Simulation summary

GaN/In$_{0.25}$Al$_{0.6875}$Ga$_{0.0625}$N (substrate: GaN(0001)) by HSE06 + spin-orbit coupling => calculated E$_g$(In$_{0.25}$Al$_{0.6875}$Ga$_{0.0625}$N) 3.50 eV